When ordered MgS0.5Te0.5 (R3m, no. 160) is calculated with v2-sregTM, the theoretical minimum direct band gap is 1.794 eV.
When ordered In0.5Ga0.5P0.5Sb0.25As0.25 (P2, no. 3) is calculated with N12 (remark: doubtful: the gap is so narrow that the bands may be crossed or inverted), the theoretical minimum direct band gap is 0.101 eV.
When RbCd4P2As (R-3m, no. 166) (+1.5% (0001) biaxial strain) is calculated with HSE, the theoretical minimum direct band gap is 0.465 eV.
When KBiSTe (R3m, no. 160) is calculated with HSE, the theoretical minimum direct band gap is 2.072 eV.
We ran HSE on ordered MgS0.25Te0.75 (R3m, no. 160) and found that its theoretical minimum direct band gap is 2.659 eV and its directionally averaged hole effective mass (harmonic mean) is 0.490 m_0.
When BeCdGeS3O (P1) (+1% biaxial strain in the (010) plane) is calculated with DD-RSH-CAM, the theoretical minimum direct band gap is 3.691 eV.
We ran rVV10 on Zr2PtS4Se2 (P3m1, no. 156) and found that its theoretical minimum direct band gap is 0.752 eV.
When KTlTeSe4 (Cm, no. 8) (+2.4% (001) biaxial strain) is calculated with HSE, the theoretical minimum direct band gap is 1.575 eV.
When ordered Hf0.75Zr0.25O2 (P2/m, no. 10) is calculated with HSE12, the theoretical minimum direct band gap is 5.919 eV.
When CdPb2SeTe2 (I-4m2, no. 119) (with the lattice vectors of CdHg2SeTe2) is calculated with HSEsol, the theoretical minimum direct band gap is 0.696 eV.
When KAgCl2 (potassium dichloroargentate) (R-3m, no. 166) (with the lattice vectors of KAuCl2) is calculated with HSE, the theoretical minimum direct band gap is 5.415 eV.
When NaLuTe2 (R-3m, no. 166) is calculated with WC, the theoretical minimum direct band gap is 2.303 eV.